Computed values

Within r2SCAN+rVV10, ZrCl4/Si(110):H, with each top-layer Si bonded to a single H (associative (non-dissociative) adsorption at 0.80 nm⁻²) is found to have a shortest non-bonded adsorbate Zr to surface H distance of 3.03 Å and a largest Δd(Zr-Cl) on adsorption of 0.006 Å.